- LaNi3/InGaAs2(110) Schottky junction: r²SCAN with HSE06 band edges (remark: this method failed its lab check) electron barrier -0.06 eV, hole barrier 0.58 eV
- C in place of Si at the interface of TiSi(001) on Si(111), 1.95×10¹⁴ per cm²: HSE06 (remark: another sort of site lies lower; a lone dopant may differ; an idealized interface; the same calculation in r2SCAN failed its lab check) electron barrier 0.35 eV, hole barrier 0.80 eV
- monolayer antimonene in contact with NbC(100): r²SCAN+rVV10 with HSE06 band edges (remark: this method failed a lab check: a barrier's change between two contacts, against spectra) electron barrier 0.407 eV, hole barrier 1.063 eV
- orthorhombic V3B4(001) on SiC(110) [F-43m]: r²SCAN+rVV10 with HSE06 band edges (remark: this method failed a lab check: a barrier's change between two metals on one substrate) electron barrier 0.60 eV, hole barrier 1.63 eV
- cubic TiN(100) on tetragonal PdS(001): r²SCAN+rVV10 with HSE06 band edges (remark: this method failed a lab check: a barrier's change between two metals on one substrate) electron barrier -0.08 eV, hole barrier 0.96 eV
- Cr3Ga/AlSb(001) Schottky junction: r²SCAN with HSE06 band edges (remark: this method failed its lab check) electron barrier 0.72 eV, hole barrier 0.85 eV
- film of Cd(0001) on polar orthorhombic hafnia-type HfO2(100): r²SCAN+rVV10 with HSE06 band edges electron barrier 1.42 eV
- ZrN/4H-SiC(0001) Schottky junction: r²SCAN with HSE06 band edges (remark: this method failed its lab check) electron barrier 1.77 eV, hole barrier 1.37 eV
- orthorhombic Cu3Sn(001) on rhombohedral RbDyO2(10-11): r²SCAN+rVV10 with HSE06 band edges (remark: this method failed a lab check: a barrier's change between two metals on one substrate; 4f levels left out) electron barrier 1.97 eV, hole barrier 3.07 eV
- film of Na(110) on BaO(001): r²SCAN+rVV10 with HSE06 band edges electron barrier 0.94 eV
- I4/m Ti5Te4(110) on P2/c InNbO4(010): r²SCAN+rVV10 with HSE06 band edges (remark: this method failed a lab check: a barrier's change between two metals on one substrate) electron barrier 0.71 eV, hole barrier 4.16 eV
- rhombohedral Sb(0001) on X1-La2SiO5(100): r²SCAN+rVV10 with HSE06 band edges (remark: this method failed a lab check: a barrier's change between two metals on one substrate) electron barrier 3.66 eV, hole barrier 2.58 eV
- Hf2Cu/diamond(111) Schottky junction: r²SCAN with HSE06 band edges (remark: this method failed its lab check) electron barrier 3.93 eV, hole barrier 1.37 eV
- Ti3Pd5/GaP(001) Schottky junction: r²SCAN with HSE06 band edges (remark: this method failed its lab check) electron barrier 1.06 eV, hole barrier 1.17 eV
- NbC/GaN(000-1) Schottky junction: r²SCAN with HSE06 band edges (remark: this method failed its lab check) electron barrier 0.94 eV, hole barrier 2.21 eV
- PdSi/Ga2AsP(001) Schottky junction: r²SCAN with HSE06 band edges (remark: this method failed a lab check: a barrier's change between two contacts on one III–V crystal; this method failed a lab check: a barrier's change between two nitrides or other such compounds on Si or Ge) electron barrier 1.18 eV, hole barrier 0.63 eV
- Pm-3n Nb3Ge(110) on F-43m InAs(110): r²SCAN+rVV10 with HSE06 band edges (remark: this method failed a lab check: a barrier's change between two metals on one substrate) electron barrier -0.10 eV, hole barrier 0.39 eV
- P-6m2 WC(10-11) on Pnma GeS(100): r²SCAN+rVV10 with HSE06 band edges (remark: this method failed a lab check: a barrier's change between two metals on one substrate) electron barrier 0.52 eV, hole barrier 1.17 eV
- rutile RuO2(100) on orthorhombic InS(100): r²SCAN+rVV10 with HSE06 band edges (remark: this method failed a lab check: a barrier's change between two metals on one substrate) electron barrier 0.30 eV, hole barrier 1.58 eV
- tetragonal FePt(101) on hexagonal MoS2(0001): r²SCAN+rVV10 with HSE06 band edges (remark: this method failed a lab check: a barrier's change between two metals on one substrate) electron barrier 0.54 eV, hole barrier 0.91 eV
- amorphous Al1O0.33N0.78 on monolayer WS2: r²SCAN with hybrid band edges (remark: a learned potential made the glass; this method failed its lab check) electron barrier 1.183 eV, hole barrier 1.091 eV
- fcc Ag(111) on ferroelectric orthorhombic ZrO2(210): r²SCAN+rVV10 with HSE06 band edges (remark: this method failed a lab check: a barrier's change between two metals on one substrate) electron barrier 1.96 eV, hole barrier 3.54 eV
- film of Sn(100) on CaF2(110): r²SCAN+rVV10 with HSE06 band edges electron barrier 4.48 eV
- CaGe/GaN(000-1) Schottky junction: r²SCAN with HSE06 band edges (remark: this method failed its lab check) electron barrier 1.27 eV, hole barrier 1.88 eV
- Rh/CdZnTe2(001) Schottky junction: r²SCAN with HSE06 band edges (remark: this method failed a lab check: a barrier's change between two contacts on one III–V crystal; this method failed a lab check: a barrier's change between two nitrides or other such compounds on Si or Ge) electron barrier 0.89 eV, hole barrier 0.59 eV
- tetragonal MoSi2(001) on cubic RbCl(100): r²SCAN+rVV10 with HSE06 band edges (remark: this method failed a lab check: a barrier's change between two metals on one substrate) electron barrier 3.50 eV, hole barrier 2.79 eV
- BDyO3 on top of GaN: r²SCAN with hybrid band edges (remark: a learned potential made the glass; this method failed a lab check: barrier for electrons; 4f levels left out) electron barrier 2.566 eV
- Si0.8Al0.2O1.9 on top of Si: r²SCAN with hybrid band edges (remark: a learned potential made the glass; this method failed its lab check) electron barrier 2.781 eV, hole barrier 5.078 eV
- trigonal TiSe2(0001) on cubic ZnS(110): r²SCAN+rVV10 with HSE06 band edges (remark: this method failed a lab check: a barrier's change between two metals on one substrate) electron barrier 2.14 eV, hole barrier 1.26 eV
- Si-for-Ga substitution at the NiAl/GaAs interface, NiAl(001) ∥ GaAs(001), 1.56×10¹⁴/cm²: HSE06 (remark: a lone dopant may differ; an idealized interface; the same calculation in r2SCAN failed its lab check on Si and Ge) electron barrier 0.28 eV, hole barrier 1.07 eV
- Sc2Pt/GaAs(001) Schottky junction: r²SCAN with HSE06 band edges (remark: this method failed its lab check) electron barrier 0.40 eV, hole barrier 0.83 eV
- cubic LaMg2(111) on InSe(0001) [P-6m2]: r²SCAN+rVV10 with HSE06 band edges (remark: this method failed a lab check: a barrier's change between two metals on one substrate) electron barrier 0.56 eV, hole barrier 0.55 eV